When BuPO3H2 adsorbed on hydroxylated α-Al2O3(0001), with 15.3 bridging OH per nm² (coverage 0.73 per nm², intact) is calculated with r²SCAN+rVV10, the net Bader charge of the adsorbate is -0.09 e and the adsorption-induced vacuum level shift is 0.21 eV.
We ran RPBE on PBEsol geometries on Re_Ru at a basal <a>-type edge dislocation in Ru (ruthenium) (P6_3/mmc, hexagonal) (Burgers vector 1/3⟨11-20⟩, line along ⟨1-100⟩, glide plane (0001), one defect per 9.3 Å of line) (remark: the same calculation in r2SCAN missed its lab check in other metals) and found that its defect–dislocation binding energy, positive for attraction is 0.11 eV.